First-principles data

Task: estimate the SevenNet-l3i5 (machine-learned potential) result for Ca2InIr4Si3 (P-4m2).
Answer: E_f -0.73 eV atom⁻¹

Q: What does WC give for In7N2P2Sb3 (R3m) (remark: doubtful: it includes the strain energy of another functional's geometry)?
A: The E_f is 0.11 eV atom⁻¹.

Task: estimate the r²SCAN result for Cd3Hg2Se4Te (Imm2).
Answer: E_f -0.51 eV atom⁻¹

Task: estimate the r²SCAN result for Co3O8P2 (Cmce).
Answer: E_f -1.88 eV atom⁻¹

Q: What does GGA-PBEsol give for SiGe9 (I-4m2)?
A: The E_f is 0.01 eV atom⁻¹.

Task: estimate the vdW-DF-cx result for Br2FLa (R3m).
Answer: E_f -3.00 eV atom⁻¹

Task: estimate the PET-OMat-S (machine-learned potential) result for Au2P4Pb3Zn2 (P-3m1).
Answer: E_f -0.07 eV atom⁻¹

Task: estimate the GGA-PBEsol result for BaGe2NiSn (I4mm).
Answer: E_f -0.50 eV atom⁻¹

Task: estimate the LDA result for Rh2Au4In7Sn (Pm) (remark: doubtful: it includes the strain energy of another functional's geometry).
Answer: E_f -0.17 eV atom⁻¹

Task: estimate the PBEsol+SOC result for Cs2MgSe3SiTe (Cm) (remark: doubtful: it includes the strain energy of another functional's geometry).
Answer: E_f -0.93 eV atom⁻¹

Q: What does GGA-PBEsol give for Au2CaGe2Sc (P-3m1)?
A: The E_f is -0.74 eV atom⁻¹.

Task: estimate the rev-vdW-DF2 result for Cd4S3Se (Pmm2).
Answer: E_f -0.47 eV atom⁻¹

Q: What does GGA-PBEsol give for BiLi (P63/mmc)?
A: The E_f is -0.21 eV atom⁻¹.

Task: estimate the GGA-PBEsol result for Hf3Rh5 (Pbam).
Answer: E_f -0.88 eV atom⁻¹

Task: estimate the WC result for PtSbS (P213).
Answer: E_f -0.46 eV atom⁻¹

Task: estimate the GGA-PBEsol result for Mg2In3GaO8 (R-3m).
Answer: E_f -2.02 eV atom⁻¹